- In-Ga-Zn oxide (amorphous, 3:1:2 metal atomic ratio), In atom (bonded to 4 O and 1 H; to 5 O without the defect; 1.84 Å from the defect) at an O vacancy holding one H (charge +1; as H on metal; the missing O was bonded to 3 In and 1 Zn; nearest metals Zn at 1.7 Å, In at 2.2 Å, In at 2.5 Å, In at 2.6 Å and In at 3.4 Å): LAK on r²SCAN geometries (remark: such values missed their lab check, which had only other elements; a learned potential made the glass; includes a lasting rearrangement of the glass) quadrupole coupling C_Q of ¹¹⁵In 180 MHz
- Al,Y-codoped polar orthorhombic (Pca2_1) ZrO2 with Al on 3.12% and Y on 3.12% of the cation sites and compensating vacancies on 1.56% of the O sites, stress-free, one quasi-random Zr30AlYO63 cell: DFT-LDA (remark: not checked against measurements) lattice constant a 5.213 Å, lattice constant b 5.025 Å, lattice constant c 5.048 Å
- gas-phase reaction Hf(nPr)(NMe2)3 → Hf(NMe2)3 + nPr: r²SCAN-D4//PBE0-D3(BJ) (remark: not checked against measurements) bond dissociation enthalpy at 298 K 286.4 kJ/mol
- trinickel silicide (Pm-3m, cubic), nitrogen trapped by the nickel vacancy, N next to 5 Ni, including the vacancy's formation, N taken from N2 gas, removed Ni referred to the pure element: PBEsol on rescaled r²SCAN geometries (remark: not checked against measurements) solution energy (without zero-point energy) 2.51 eV, solution energy (with zero-point energy from r2SCAN) 2.56 eV
- the reaction cyclo[CH(SiI)CHCHCHCH]* → cyclo[CH(Si)CHCHCHCH]* + I* on Si-terminated TaSi2(10-12): RPBE//rev-vdW-DF2 (remark: not checked against measurements; the surface itself rearranges) reaction energy (each species adsorbed separately) -0.54 eV
- amorphous Al2O3 surface with an OH density of 7.2 nm⁻², trimethylaluminium adsorbed on a full inhibitor layer of (dimethylamino)trimethylsilane (bound by SiMe3(NMe2) + H* → SiC3H9* + C2H7N; 2.7 per nm²), 1.11 nm² cell: r²SCAN+rVV10 (remark: not checked against measurements; one patch of a glass that a learned potential made; the slab has a lower form) molecular adsorption energy (negative if bound) -0.90 eV
- neutral loss of OH on electron ionization of gaseous LaI2(OH) (products: LaI2⁺ + OH + 2 e⁻): ωB97M-V//ωB97X-D3(BJ) (remark: not checked against measurements) thermochemical threshold energy at 0 K 11.55 eV
- cobalt (P6_3/mmc, hexagonal), random distribution of Si on the Co sublattice, 6.2 per 100 lattice sites, begun with parallel moments: r²SCAN on PBEsol geometries (remark: this functional tends to overestimate metals' moments) mean size of an atom's magnetic moment 1.60 μB, largest size of an atom's magnetic moment 1.80 μB
- fluorinated rutile SnO2(110) (9.3 F/nm²), reaction Sn* + F* + CH4(g) → Sn(CH3)* + HF(g) at a top Sn atom (originally bonded to 5 O and 1 F), 1.29 nm² cell: HSE06-D3(BJ)//r²SCAN+rVV10 (remark: not checked against measurements; a state may be metastable; sensitive to the slab's thickness) reaction energy of the ligand's uptake 0.35 eV
- otherwise H-covered Si(001)-2×1, reaction NH3(g) → NH2* + H* (dissociative adsorption; NH2 goes to the Si atom and H to the Ge atom) at the two atoms of one dimer (bare Si and bare Ge), 2.36 nm² cell: r²SCAN+rVV10 (remark: not checked against measurements) adsorption energy before reaction (negative if bound) -1.46 eV, reaction energy (from the separated reactants to the product) -2.09 eV
- tantalum nitride (P-6m2, hexagonal), interstitial oxygen (O_i) diffusion, in the fastest direction, along [001]: PBEsol + harmonic transition-state theory on rescaled r²SCAN geometries and vibrations (remark: not checked against measurements; a lower path may have been missed; most of the impurity would be trapped at vacancies, so a measured diffusivity would be lower) log10 of the diffusivity in m²/s (100 °C) -53.6, log10 of the diffusivity in m²/s (400 °C) -32.4, log10 of the diffusivity in m²/s (800 °C) -22.5, activation energy of diffusion (Arrhenius slope at 400 °C) 3.54 eV, log10 of the diffusion prefactor D0 in m²/s (400 °C) -5.9
- carbon (Fd-3m, cubic), in compression along [111], other stresses relaxed: RPBE (remark: not checked against measurements) ideal compressive strength (first peak of the true stress) 497.7 GPa, engineering compressive strain at the peak stress 27.1 %
- SrF2(111), reaction Sr(CH3)* + F* + Al(CH3)3(g) → Sr(CH3)2* + AlF(CH3)2(g) at a top Sr atom (originally bonded to 7 F), 1.29 nm² cell: RPBE//r²SCAN+rVV10 (remark: not checked against measurements) reaction energy of the ligand's uptake 1.19 eV
- reaction 2 RuCl4(g) + 7 SiH4(g) → Ru2Si3(s) + 4 SiCl2(g) + 14 H2(g): r²SCAN+rVV10//rev-vdW-DF2 (remark: this method missed its lab check, putting depositions too far uphill) electronic reaction energy -7.05 eV, reaction free energy with each gas at 1 bar (200 °C) -12.51 eV, reaction free energy with each gas at 1 bar (300 °C) -13.53 eV, reaction free energy with each gas at 1 bar (400 °C) -14.58 eV
- Si-terminated bare CoSi2(111) surface (outermost trilayer Si-Co-Si), B atom (in B2H5; bonded to 4 H and B) of reacted B2H6 (split into B2H5 (on Co and Si) and H (on Co)), coverage 0.91 per nm²: RPBE ΔSCF on r²SCAN+rVV10 geometries (remark: not checked against measurements; other products may be lower) core-level B 1s binding-energy shift (relative to B bonded to 4 H and B in gaseous B2H6, after adding the adsorbate-free surface's work function) -2.30 eV
- acac overlayer on the mixed Al/Co termination of CoAl(110), 1.6 nm² cell, acac: acetylacetonate: rev-vdW-DF2 (remark: not checked against measurements) mean formation energy per adsorbate (1.3 per nm², against CH4(g), H2O(g) and H2(g)) 3.47 eV, mean formation energy per adsorbate (3.1 per nm², against CH4(g), H2O(g) and H2(g)) 3.91 eV, mean formation energy per adsorbate (4.4 per nm², against CH4(g), H2O(g) and H2(g)) 4.60 eV
- rock salt Al0.67Sc0.33N with Ca on 6.25% of the cation sites and compensating vacancies on 2.08% of the N sites, stress-free, one quasi-random Al29Sc16Ca3N47 cell: HSE06 on r²SCAN+rVV10 geometries (remark: not checked against measurements) highest filled level relative to the wurtzite phase's (aligned at the anions) 1.01 eV, lowest empty level relative to the wurtzite phase's (aligned at the anions) -0.71 eV
- gas-phase DEA channel C2HCl3 + e⁻ → CHClCCl⁻ (as loosely bound fragments) + Cl, parent molecule: trichloroethylene: r²SCAN-D4//ωB97X-D3(BJ) (remark: not checked against measurements) thermochemical threshold energy at 0 K 1.05 eV
- bare Mo(110), ordered monolayer of the phosphonic acid C12H27O3P (R-PO(OH)2 → RPO3* + H2, R = dodecyl), 4.77 molecules per nm², 1 per cell: BEEF-vdW on rev-vdW-DF2 geometries (remark: not checked against measurements) reaction energy per molecule (from the uncoated surface and the gas, negative if favourable) -3.47 eV, work function of the uncoated surface 4.79 eV
- 4H-SiC (P63mc), interstitial Si, 4H polytype, charge -1, spin 1/2, about C1 symmetry, nucleus: Si with 4 C at 1.79 to 1.89 Å, 2.82 Å from the atom with the most spin: r²SCAN on HSE06 geometries (remark: this charge is never the stable one) net spin on the atom (in its Voronoi cell) 0.014 electrons
- amorphous In-Zn-O with In:Zn = 5:1, O atom (bonded to 4 In; 3.03 Å from the defect) at an O vacancy holding one H (charge +1; as H on metal; the missing O was bonded to 3 In; nearest metals In at 2.1 Å, In at 2.3 Å, In at 2.5 Å, In at 3.1 Å and In at 3.2 Å): r²SCAN (remark: such values missed their lab check; a learned potential made the glass) quadrupole coupling C_Q of ¹⁷O 1.94 MHz, field-gradient asymmetry η 0.89
- InGaZnO4 (amorphous), O atom (bonded to 1 In and 2 Ga; 2.57 Å from the defect) at interstitial H (charge -1; as H on metal; nearest metals Zn at 1.7 Å, Ga at 1.7 Å, Zn at 2.7 Å, Ga at 3.2 Å and Ga at 3.2 Å): LAK on r²SCAN geometries (remark: such values missed their lab check; a learned potential made the glass; usually not the lowest form at this charge) quadrupole coupling C_Q of ¹⁷O 4.69 MHz
- Lu-doped polar orthorhombic Hf0.5Zr0.5O2 (Pca2₁) with Lu on 6.25% of cation sites and charge-compensating vacancies on 1.56% of O sites, (001) film at 0% biaxial strain, one quasi-random Hf15Zr15Lu2O63 cell, single domain, axis 1 the long one and 3 along the polarization as counted from fluorite: DFT-LDA (remark: not checked against measurements) piezoelectric constant d33,f of a clamped film (along its normal) -3.76 pm/V
- gaseous Pt(C2H4)(CO)2, name: dicarbonyl(ethylene)platinum: ωB97M-V//ωB97X-D3(BJ) Pt 5d share of the orbital emptied by vertical ionization 44 %, C 2p share of the orbital emptied by vertical ionization 33 %, C 2s share of the orbital emptied by vertical ionization 12 %, root-mean-square radius of the orbital emptied by vertical ionization 1.7 Å
- substitutional P on the In site in freestanding InSe monolayer: dielectric-dependent range-separated hybrid r²SCAN (remark: a charge is only barely stable; such values missed their lab check) transition level above valence band (-1/-2) 3.09 eV, transition level below conduction band (-1/-2) 0.09 eV, transition level relative to the vacuum level (-1/-2) -3.85 eV
- trimethylsilylated amorphous SiO2 (2.1 OSi(CH3)3 nm⁻², 2.1 OH nm⁻²), etch step (*O)3Si(OSi(CH3)3) + HCl(g) → (*O)2SiCl(OSi(CH3)3) + *OH (HCl breaking the Si-O back bond), at the Si that starts bonded to O at 1.59, O at 1.61, O at 1.65 and O at 1.65 Å, whose 1.65 Å bond breaks, 1.45 nm² cell: transition-state theory on r²SCAN+rVV10 (remark: this method missed its lab check on barriers; one patch of a glass that a learned potential made; one site of one small amorphous model) log10 of the rate of crossing the barrier in s⁻¹ (from the gas at 1 Torr, per free site, 25 °C) -18.8, log10 of the rate of crossing the barrier in s⁻¹ (from the gas at 1 Torr, per free site, 250 °C) -9.7, log10 of the rate of crossing the barrier in s⁻¹ (from the gas at 1 Torr, per free site, 600 °C) -4.7, log10 of the rate constant of crossing the barrier in s⁻¹ (from the adsorbed state, 25 °C) -14.7, log10 of the rate constant of crossing the barrier in s⁻¹ (from the adsorbed state, 250 °C) -3.2, log10 of the rate constant of crossing the barrier in s⁻¹ (from the adsorbed state, 600 °C) 2.9
- one lithium atom on an unsupported 1H-WSe2 monolayer with two neighbouring columns of selenium removed, where it lands, in a periodic sheet of 77 atoms: r²SCAN+rVV10 highest filled level relative to the vacuum (on the atom's side) -4.77 eV, lowest empty level relative to the vacuum (on the atom's side) -4.22 eV
- aqueous half-reaction [Cu(C6H5O7)(H2O)3]⁻ + e⁻ ⇌ [Cu(C6H5O7)(H2O)]²⁻ + 2 H2O, ligand, in any protonation state: citrate: ωB97M-V/SMD//B3LYP-D4 with no outer waters and a literature proton hydration energy (remark: this method missed its lab check; the method's mean absolute error on like measurements is 0.49 V) standard reduction potential vs SHE 0.10 V
- gaseous Ir(Me-amd)(CO)2, Me-amd: N,N'-dimethylacetamidinate: PBE0-D3(BJ) shortest Ir-N distance (centre to ligand) 2.069 Å, longest Ir-N distance (centre to ligand) 2.072 Å, Ir-C distance (centre to ligand) 1.841 Å, intrinsic atomic orbital charge on the central Ir 0.49 e, Bader charge on the central Ir 0.75 e
- wurtzite zinc oxide, Ag_Zn: r²SCAN Bader charge of the Ag atom (defect charge -1) 0.54 e
- ruthenium monosilicide (Pm-3m, cubic), in tension along [110], other stresses relaxed: r²SCAN (remark: past the first instability in r2SCAN) transverse strain (along [001], at 7.5% tensile strain) -0.5 %, transverse strain (along [001], at 10% tensile strain) -0.6 %, transverse strain (along [001], at 12.5% tensile strain) -0.7 %, transverse strain (along [001], at 15% tensile strain) -0.8 %, transverse strain (along [001], at 17.5% tensile strain) -0.9 %, transverse strain (along [001], at 20% tensile strain) -0.9 %
- ordered Ge0.25Si0.75 (P-4m2, tetragonal), Y_Si, an ordered alloy, on the 2g site with 2 Si + 2 Ge neighbours at a mean 2.38 Å: DD-RSH-CAM distance from the Y atom to its nearest neighbour, Ge (charge +1) 2.70 Å, displacement of the Y atom from the lattice site (charge +1) 0.97 Å, distance from the Y atom to its nearest neighbour, Si (charge 0) 2.64 Å, displacement of the Y atom from the lattice site (charge 0) 1.42 Å, distance from the Y atom to its nearest neighbour, Si (charge -1) 2.78 Å, displacement of the Y atom from the lattice site (charge -1) 0.97 Å